Computed values

When a lone Au atom adsorbed on W(110) with both in-plane lattice constants expanded by 1.5% is calculated with r2SCAN+rVV10 (remark: not checked against measurements), the lowest hopping diffusion barrier is 0.262 eV.

We ran RPBE on a single Pd adatom on Hf(0001) (remark: the same calculation in r2SCAN+rVV10 missed its lab check on barriers; the slab's magnetism may be an artefact) and found that its lowest hopping diffusion barrier is 0.261 eV.

When a single Si adatom on 4H-SiC(0001), with one H on each top Si atom is calculated with r2SCAN+rVV10 (remark: this method missed its lab check on barriers; the adatom is metastable, as it's lower once it enters or rearranges the surface; it has partly or wholly broken a bond of the surface), the lowest hopping diffusion barrier is 1.249 eV.

We ran rev-vdW-DF2 on a single boron adatom on a bare MgO(100) surface (remark: the same calculation in r2SCAN+rVV10 missed its lab check on barriers) and found that its lowest hopping diffusion barrier is 1.228 eV.

We ran PBEsol on a single tantalum adatom on copper (111) subjected to 1.5% in-plane biaxial compression (remark: not checked against measurements) and found that its lowest hopping diffusion barrier is 0.050 eV.

We ran r2SCAN+rVV10 in VASP on a lone Mn adatom on biaxially stretched single-layer MoS2 (1.5% tensile strain) (remark: this method missed its lab check on barriers; may depend on the cell and k-mesh; assumes that the spin changes freely along the path; functionals disagree on its spin) and found that its lowest hopping diffusion barrier is 0.269 eV.

We ran r2SCAN+rVV10 on a lone Ag atom adsorbed on Co(0001) with both in-plane lattice constants expanded by 1.5% (remark: not checked against measurements) and found that its lowest hopping diffusion barrier is 0.045 eV.

When a single Sn adatom on Mo(100) is calculated with PBEsol (remark: the same calculation in r2SCAN+rVV10 missed its lab check on barriers), the lowest hopping diffusion barrier is 1.259 eV and the exchange diffusion barrier with a surface atom is 1.481 eV.

We ran rev-vdW-DF2 on In adatom on clean wz-ZnO(10-10), single-adatom limit (remark: the same calculation in r2SCAN+rVV10 missed its lab check on barriers) and found that its lowest hopping diffusion barrier is 0.295 eV and its E_d (hopping, second easiest direction) is 1.134 eV.

We ran r2SCAN+rVV10 on a lone Na adatom on Cl/Si(111) with every first-layer Si atom bearing one Cl (remark: this method missed its lab check on barriers; may depend on the cell and k-mesh) and found that its lowest hopping diffusion barrier is 0.160 eV.

We ran RPBE on a single nickel adatom on titanium (0001) subjected to 1.5% in-plane biaxial compression (remark: not checked against measurements) and found that its lowest hopping diffusion barrier is 0.158 eV.

We ran rev-vdW-DF2 on an isolated Ga adatom on the clean (001) surface of tetragonal β-Mo2N-type W2N (remark: the same calculation in r2SCAN+rVV10 missed its lab check on barriers; the surface is metastable, as it has a lower form) and found that its lowest hopping diffusion barrier is 0.898 eV.

We ran PBEsol on a single tantalum adatom on rhodium (111) subjected to 1.5% in-plane biaxial compression (remark: not checked against measurements) and found that its lowest hopping diffusion barrier is 0.393 eV.

We ran rev-vdW-DF2 on an isolated V adatom on a 1T-ZrS2 monolayer (remark: the same calculation in r2SCAN+rVV10 missed its lab check on barriers) and found that its lowest hopping diffusion barrier is 1.048 eV.

We ran HSE06//r2SCAN+rVV10 on a single aluminum adatom on a bare GaAs(110) surface (remark: the same calculation in r2SCAN+rVV10 missed its lab check on barriers) and found that its lowest hopping diffusion barrier is 0.217 eV and its E_d (hopping, second easiest direction) is 0.697 eV.

We ran RPBE on a single S adatom on Ta(100) (remark: the same calculation in r2SCAN+rVV10 missed its lab check on barriers) and found that its lowest hopping diffusion barrier is 1.158 eV.